Computed values

r²SCAN with HSE06 band edges predicts that a C(Al) center in ordered In0.25Al0.75As [No. 215] (ordered alloy) (remark: this method missed its lab check on levels) has a zero phonon line (hole capture at charge 0) of 1.24 eV, a relaxation energy (hole capture at charge 0) of 0.15 eV, a mean phonon energy (hole capture at charge 0) of 31 meV, a lower bound on the Huang Rhys factor (hole capture at charge 0) of 4.9, a classical barrier to nonradiative capture (hole capture at charge 0) of 1.95 eV and an emission width at 300 K (hole capture at charge 0) of 0.22 eV.
r²SCAN+rVV10 with HSE06 band edges predicts that a Re(Cd) center in cadmoselite (CdSe) has a zero phonon line (electron capture at charge +2) of 0.87 eV, a relaxation energy (electron capture at charge +2) of 0.18 eV, a mean phonon energy (electron capture at charge +2) of 19 meV, a lower bound on the Huang Rhys factor (electron capture at charge +2) of 9.5, a classical barrier to nonradiative capture (electron capture at charge +2) of 0.66 eV and an emission width at 300 K (electron capture at charge +2) of 0.23 eV.
DD-RSH-CAM predicts that a Ta(Zn) center in ordered Mg0.5Zn0.5O [No. 26] (ordered alloy) (remark: a lower state may be missing) has a zero phonon line (hole capture at charge +2) of 4.47 eV, a relaxation energy (hole capture at charge +2) of 0.70 eV, a mean phonon energy (hole capture at charge +2) of 61 meV, a lower bound on the Huang Rhys factor (hole capture at charge +2) of 11.4, a classical barrier to nonradiative capture (hole capture at charge +2) of 5.07 eV and an emission peak if radiative (hole capture at charge +2) of 3.77 eV.
DD-RSH-CAM predicts that a Ca(Ga) center in ordered Ga0.125Al0.875N [No. 8] (ordered alloy) (remark: a lower state may be missing; this method missed its lab check on levels) has a zero phonon line (electron capture at charge 0) of 4.32 eV, a relaxation energy (electron capture at charge 0) of 0.85 eV, a mean phonon energy (electron capture at charge 0) of 74 meV, a lower bound on the Huang Rhys factor (electron capture at charge 0) of 11.5, a classical barrier to nonradiative capture (electron capture at charge 0) of 3.54 eV and an emission peak if radiative (electron capture at charge 0) of 3.47 eV.
r²SCAN+rVV10 with HSE06 band edges gives a Mo(Zn) center in ordered Mg0.5Zn0.5Se [No. 115] (ordered alloy) a zero phonon line (hole capture at charge 0) of 1.75 eV, a relaxation energy (hole capture at charge 0) of 0.45 eV, a mean phonon energy (hole capture at charge 0) of 25 meV, a lower bound on the Huang Rhys factor (hole capture at charge 0) of 18.1, a classical barrier to nonradiative capture (hole capture at charge 0) of 0.95 eV and an emission width at 300 K (hole capture at charge 0) of 0.37 eV.
HSE gives a C(Al) center in ordered Ga0.5Al0.5Sb [No. 115] (ordered alloy) (remark: this method missed its lab check on levels) a zero phonon line (hole capture at charge 0) of 0.73 eV, a relaxation energy (hole capture at charge 0) of 0.10 eV, an emission peak if radiative (hole capture at charge 0) of 0.62 eV and an emission width at 300 K (hole capture at charge 0) of 0.17 eV.
DD-RSH-CAM gives Pt on Mo's site in 2H-MoTe2 [P63/mmc] a zero phonon line (hole capture at charge -1) of 0.75 eV, a relaxation energy (hole capture at charge -1) of 0.17 eV, a mean phonon energy (hole capture at charge -1) of 12 meV, a lower bound on the Huang Rhys factor (hole capture at charge -1) of 14.1, a classical barrier to nonradiative capture (hole capture at charge -1) of 0.51 eV and an emission peak if radiative (hole capture at charge -1) of 0.58 eV.
r²SCAN with HSE06 band edges + a polaron self-interaction correction predicts that a Be(Y) center in YAG (Y3Al5O12) (remark: this method missed its lab check on levels) has a zero phonon line (electron capture at charge 0) of 4.25 eV, a relaxation energy (electron capture at charge 0) of 1.27 eV, a mean phonon energy (electron capture at charge 0) of 67 meV, a lower bound on the Huang Rhys factor (electron capture at charge 0) of 18.9, a classical barrier to nonradiative capture (electron capture at charge 0) of 1.75 eV and an emission width at 300 K (electron capture at charge 0) of 0.74 eV.
HSE predicts that an Ir(Nb) center in rhombohedral LiNbO3 [No. 161] has a zero phonon line (hole capture at charge -1) of 2.64 eV, a relaxation energy (hole capture at charge -1) of 0.87 eV, a mean phonon energy (hole capture at charge -1) of 86 meV, a lower bound on the Huang Rhys factor (hole capture at charge -1) of 10.1, a classical barrier to nonradiative capture (hole capture at charge -1) of 0.90 eV and an emission peak if radiative (hole capture at charge -1) of 1.77 eV.
r²SCAN with HSE06 band edges gives an Ir(Hf) center in tetragonal HfO2 a zero phonon line (electron capture at charge 0) of 3.26 eV, a relaxation energy (electron capture at charge 0) of 0.91 eV, a mean phonon energy (electron capture at charge 0) of 71 meV, a classical barrier to nonradiative capture (electron capture at charge 0) of 1.51 eV and an emission width at 300 K (electron capture at charge 0) of 0.64 eV.
HSE gives Ir on Ga's site in zinc-blende GaP [F-43m] a zero phonon line (hole capture at charge -1) of 1.34 eV, a relaxation energy (hole capture at charge -1) of 0.21 eV, a mean phonon energy (hole capture at charge -1) of 30 meV, a lower bound on the Huang Rhys factor (hole capture at charge -1) of 6.9, a classical barrier to nonradiative capture (hole capture at charge -1) of 1.54 eV and an emission peak if radiative (hole capture at charge -1) of 1.13 eV.
HSE gives a Mn(i) center in A-type La2O3 (remark: a lower state may be missing; this method missed its lab check on levels) a zero phonon line (electron capture at charge +3) of 3.34 eV, a relaxation energy (electron capture at charge +3) of 1.91 eV, a mean phonon energy (electron capture at charge +3) of 58 meV, a lower bound on the Huang Rhys factor (electron capture at charge +3) of 33.0, a classical barrier to nonradiative capture (electron capture at charge +3) of 0.27 eV and an emission peak if radiative (electron capture at charge +3) of 1.43 eV.
r²SCAN with HSE06 band edges gives a C(O) center in body-centered tetragonal NbO2 [No. 88] (occupying 16f with 3 Nb neighbours at an average 2.04 Å) (remark: a lower state may be missing; a charge may not be stable) a zero phonon line (hole capture at charge -1) of 0.98 eV, a relaxation energy (hole capture at charge -1) of 0.44 eV and a classical barrier to nonradiative capture (hole capture at charge -1) of 0.17 eV.
HSE predicts that a B(i) center in ordered AlSb0.5As0.5 [No. 115] (ordered alloy) (remark: a lower state may be missing; this method missed its lab check on levels) has a zero phonon line (electron capture at charge +1) of 0.76 eV.
DD-RSH-CAM gives a Cr(Mo) center in 3R-MoS2 [No. 160] (remark: this method missed its lab check on levels) a zero phonon line (hole capture at charge -1) of 0.67 eV, a relaxation energy (hole capture at charge -1) of 0.12 eV, a mean phonon energy (hole capture at charge -1) of 26 meV, a lower bound on the Huang Rhys factor (hole capture at charge -1) of 4.7, a classical barrier to nonradiative capture (hole capture at charge -1) of 0.61 eV and an emission peak if radiative (hole capture at charge -1) of 0.55 eV.
r²SCAN+rVV10 with HSE06 band edges predicts that a Se(Sb) center in AlSb [No. 216] (remark: this method missed its lab check on levels) has a zero phonon line (hole capture at charge 0) of 1.56 eV, a relaxation energy (hole capture at charge 0) of 0.09 eV and an emission width at 300 K (hole capture at charge 0) of 0.16 eV.